First-principles data

| Compound | Symmetry | Theory | Remark | Formation enthalpy [eV per atom] |
|---|---|---|---|---|
| AlN2Y | P3m1 | DFT (PBEsol) | doubtful: it includes the strain energy of another functional's geometry | -1.29 |